{"compound": "a-InGaZnO4 model prepared by cooling at 3 K/ps", "system": "Ga atom (bonded to 4 O; 3.60 Å from the defect) at an O vacancy (charge 0; the missing O was bonded to 2 In, 1 Ga and 1 Zn; nearest metals Zn at 1.5 Å, In at 1.9 Å, Ga at 2.1 Å, In at 3.0 Å and Ga at 3.6 Å)", "method": "r2SCAN", "remark": "not checked against measurements; a learned potential made the glass; includes a lasting rearrangement of the glass; with the core hole its sign may differ", "Ga 1s BE shift (initial state only) vs. mean Ga BE of the defect-free film [eV]": -0.01, "initial-state Ga 1s core-level binding energy shift relative to the same atom in the defect-free structure [eV]": 0.08}
{"compound": "a-InGaZnO (In:Ga:Zn = 1:3:2)", "system": "Ga atom (bonded to 4 O and 1 H; to 5 O without the defect; 1.82 Å from the defect) at an O vacancy holding two H (charge 0; as two H on metals; the missing O was bonded to 1 Ga and 3 Zn; nearest metals Ga at 1.8 Å, Zn at 2.0 Å, Zn at 2.2 Å, Zn at 2.2 Å and Ga at 3.0 Å)", "method": "r2SCAN", "remark": "not checked against measurements; a learned potential made the glass; with the core hole its sign may differ", "Ga 1s BE shift (initial state only) vs. mean Ga BE of the defect-free film [eV]": -0.12, "initial-state Ga 1s core-level binding energy shift relative to the same atom in the defect-free structure [eV]": -0.15}